Computed values

1. CsRbHgGeSe4 in I222: r2SCAN+D3(BJ)-ATM mean electron effective mass 0.49 electron masses
2. HgGa2PbBr4 in C2/m: optB88-vdW mean electron effective mass 0.33 electron masses
3. BeCdGeS4 in I-4, #82: LDA mean electron effective mass 0.24 electron masses
4. Ca2ZnO3 in Pnma, #62: LDA mean electron effective mass 0.36 electron masses
5. VRhGe in F-43m: r²SCAN mean electron effective mass 0.38 electron masses
6. ZnAlPSe in R3m, #160: GGA-PBEsol (remark: doubtful) mean electron effective mass 0.14 electron masses
7. GaBP2 in R3m, #160: mBJ mean electron effective mass 0.35 electron masses
8. Cs5HBr4 in I4/m, #87: GGA-PBEsol mean electron effective mass 0.65 electron masses